Simulation summary

[PBEsol] monoclinic CdHgZn2S4 (space group Cm), (0 1 0)-oriented surface, 9.9 Å thick film: ionization energy = 5.88 eV
[r²SCAN] rhombohedral In3Ga2P2As3 (space group R3m), (11-20)-oriented surface, 8.2 Å thick film: ionization energy = 5.30 eV
[r²SCAN+D3(BJ)] rhombohedral antimony trisulfide (space group R-3m), freestanding sheet, 2-layer slab: ionization energy = 5.67 eV
[RPBE] CuPt-ordered GaP0.5As0.5, (11-20)-oriented surface, 8.0 Å thick film: ionization energy = 4.97 eV